Calculated properties

An ordered alloy with Se on 1 of 16 Ge sites in Ge in Fd-3m (neutral Ge15Se cell of symmetry F-43m, in tension along [111], other stresses relaxed) was studied in r²SCAN, where its ΔV/V$_{0}$ at 1% tensile strain equals 0.5 %, its ΔV/V$_{0}$ at 2.5% tensile strain equals 1.2 %, its ΔV/V$_{0}$ at 5% tensile strain equals 2.6 %, its ΔV/V$_{0}$ at 7.5% tensile strain equals 4.1 %, its ΔV/V$_{0}$ at 10% tensile strain equals 5.8 % and its ΔV/V$_{0}$ at 12.5% tensile strain equals 7.7 %. Ordered Li-for-Ru substitution (1 per 16 Ru sites) in ruthenium in P6$_{3}$/mmc, hexagonal (cell formula Ru$_{15}$Li, SG P$\bar{6}$m2, charge 0, tensile axis [0001], other σ$_{ij}$ = 0) was studied in r²SCAN (remark: run without spin, though a magnetic state lies lower at the highest stress), where its ΔV/V$_{0}$ at 1% tensile strain equals 0.5 %, its ΔV/V$_{0}$ at 2.5% tensile strain equals 1.3 %, its ΔV/V$_{0}$ at 5% tensile strain equals 2.8 %, its ΔV/V$_{0}$ at 7.5% tensile strain equals 4.3 %, its ΔV/V$_{0}$ at 10% tensile strain equals 5.8 % and its ΔV/V$_{0}$ at 12.5% tensile strain equals 7.3 %.